[r2SCAN on r2SCAN+rVV10 geometries] slab model of the orthorhombic Pca21 ZrO2 (001) surface (free-standing, 6 cation layers), polar axis c, with 1 × (O replaced by N on the positive face and O replaced by F on the negative face) per 27 Å² cell (remark: not checked against measurements): surface energy (mean of both faces, relative to the crystal and free HF and NH3 and H2O at 0 K) = 2.18 J/m2, energy relative to the bulk monoclinic (P21/c) phase and free HF and NH3 and H2O at 0 K = 655.4 meV per cation, energy of the crystal that it was cut from relative to the bulk monoclinic (P21/c) phase = 50.0 meV per cation, vacuum level at the polarization's positive face minus that at its negative face = 0.48 eV
[LDA on r2SCAN+rVV10 geometries] slab model of the orthorhombic Pca21 Hf0.5Zr0.5O2 (111) surface (free-standing, 5 cation layers), polar axis c, Hf and Zr in alternate planes, at -3% biaxial strain, with 1 × (OH⁻ added on the positive face and H⁺ added on the negative face) per 43 Å² cell (remark: not checked against measurements): surface energy (mean of both faces, relative to the equally strained crystal and free H2O at 0 K) = 0.95 J/m2, energy relative to the bulk monoclinic (P21/c) phase without strain and free H2O at 0 K = 330.3 meV per cation, energy of the equally strained crystal that it was cut from relative to the bulk monoclinic (P21/c) phase without strain = 77.6 meV per cation
[LDA on r2SCAN+rVV10 geometries] M-phase (P21/c) HfO2 (100) film with 6 layers of metal ions and vacuum on both sides, with 2 × (O added as a peroxide) on each face per 27 Å² cell (remark: not checked against measurements): surface energy (mean of both faces, relative to the crystal and free O2 at 0 K) = 1.93 J/m2, energy relative to the bulk monoclinic (P21/c) phase and free O2 at 0 K = 546.0 meV per cation, energy change from the bare film (per O added as a peroxide, taking up O2, negative if favorable) = -0.090 eV, magnitude of the difference between its faces' vacuum levels = 0.01 eV